| crystal | space group | case | theory | remark | result |
|---|---|---|---|---|---|
| NbHf3O8 | #65 | +4.5% uniaxial deformation along [010] | optB88-vdW | - | density of states within about 0.4 eV of the Fermi level 0.400 states/eV per atom |
| Hf4Ta4TeSe3 | I4mm | - | r2SCAN+D3(BJ) | - | density of states within about 0.4 eV of the Fermi level 0.545 states/eV per atom; shear modulus (Hill average) 49.09 GPa; Young's modulus (Hill average) 118.6 GPa; elastic constant C11 259.4 GPa; elastic constant C13 31.90 GPa; elastic constant C33 53.97 GPa |
| RhPd3La4 | #2 | P1 ordered phase, 50% dissimilar pairs | r2SCAN+SOC | - | density of states within about 0.4 eV of the Fermi level 0.685 states/eV per atom |
| copper zinc germanium sulfide | #40 | - | v2-sregTM | - | density of states within about 0.4 eV of the Fermi level 0.326 states/eV per atom |
| Co4Nb3TaP4 | #6 | strained +2.25% in shear between [100] and [001] | r²SCAN | - | density of states within about 0.4 eV of the Fermi level 0.671 states/eV per atom; energy relative to the unstrained cell 2.597 meV/atom; shear stress 2.974 GPa |
| Ta4Sn4TeSe3 | #107 | (001) in-plane biaxial strain of +2% | rVV10 | - | density of states within about 0.4 eV of the Fermi level 0.425 states/eV per atom; mean in-plane stress, positive in tension 2.814 GPa |
| V3GeN2 | #194 | - | r²SCAN | doubtful: a missing or small moment may come from starting with too little spin, or none | density of states within about 0.4 eV of the Fermi level 0.868 states/eV per atom |
| Ti2Ta2Se7Te | Pm | on the lattice of Hf2Ta2Se7Te | r2SCAN+D3(BJ) | - | density of states within about 0.4 eV of the Fermi level 0.477 states/eV per atom |